formula; space group; case; theory; remark; surface formation energy [J/m2]; experimental value
trigonal AlBN2; No. 156; (11-20) surface, thickness t = 4.3 Å; LDA; doubtful: it includes the strain energy of another functional's geometry; 1.84; -
rhombohedral WTiC2; No. 166; (10-10) surface, thickness t = 4.4 Å; PET-OMAD-S (machine-learned potential); -; 3.70; -
hexagonal ordered Hf0.25Zr0.75; No. 194; (0001) surface, thickness t = 7.6 Å; GGA-PBE; -; 1.77; -
tetragonal LiCuH2; No. 122; (110) surface, thickness t = 6.0 Å; PET-OMat-S (machine-learned potential); -; 0.59; -
trigonal ordered RuNiSi0.5Ge0.5; No. 156; (11-20) surface, thickness t = 8.2 Å; PET-OMat-S (machine-learned potential); -; 1.55; -
B2 FeCo; No. 221; (110) surface, thickness t = 4.0 Å; PET-OMat-S (machine-learned potential); -; 2.28; -
MgCd; Pmma; (110) surface, 4.1 Å film; LDA; doubtful: it includes the strain energy of another functional's geometry; 0.89; -
orthorhombic ZrNiSi2; No. 31; (100) surface, thickness t = 7.7 Å; GGA-PBE; doubtful: it includes the strain energy of another functional's geometry; 1.31; -
WMo6; C2/m; (001) surface, 15.7 Å film; EAM (force field); -; 2.59; -
monoclinic ordered TiGe0.5Si1.5; No. 5; (100) surface, thickness t = 4.2 Å; vdW-DF-C09; doubtful: it includes the strain energy of another functional's geometry; 1.89; -
SiC; P63/mmc; (10-10) surface, 4.9 Å film; WC; doubtful: it includes the strain energy of another functional's geometry; 2.86; SiC (hexagonal, P63mc): mean surface energy 3 J/m²
silver subfluoride (Ag2F); No. 164; (11-20) surface, thickness t = 7.4 Å; GGA-PBE; doubtful: it includes the strain energy of another functional's geometry; 0.62; -
orthorhombic Na2SeO4; No. 70; (010) surface, thickness t = 12.9 Å; MACE-MPA-0+D3(BJ) (machine-learned potential); -; 0.67; -
InGaP2; P3m1; (11-20) surface, 10.0 Å film; PET-MAD-S 1.6+D3(BJ) (machine-learned potential); -; 0.79; -
orthorhombic Hf2CSi; No. 44; (100) surface, thickness t = 7.7 Å; GGA-PBEsol; -; 2.02; -
monoclinic HfO2; P21/c; (001) surface, 7.8 Å film; SevenNet-l3i5 (machine-learned potential); -; 1.22; -